BEEF-vdW run on Ru2NiPdP2 in P-4m2 finished: energy of mixing ΔE_mix (reference states: RuPdP and RuNiP, both in space group F-43m) = 16.97 meV/atom